crystal; symmetry; case; method; remark; result
triclinic SrMg3PbN4; No. 1; P1 ordering, 46% unlike pairs; HSE06; doubtful: a label or description may not fit the structure that was computed; E − E(Cm order, 46% unlike pairs) 8.183 meV/atom
tetragonal CaCuOSe; No. 129; -; PBEsol; -; near-Fermi-level density of states (DOS, window half-width ≈ 0.2 eV) 0.842 states/eV per atom
PdNi; Cmcm; spins ferromagnetic; LAK; -; "near-Fermi-level density of states (DOS, window half-width ≈ 0.4 eV) 1.044 states/eV per atom; near-EF spin polarization -74.76 %; largest atomic spin magnetic moment 0.939 μB"
LiAg2SbSe4; P-42m; -; PBEsol; -; "elastic modulus C13 4.58 GPa; elastic modulus C33 18.10 GPa; elastic modulus C44 3.19 GPa; Voigt-Reuss-Hill Poisson ratio ν_VRH 0.319; polycrystalline longitudinal sound velocity 1.917 km/s; transverse sound velocity vt of the polycrystalline aggregate 0.989 km/s"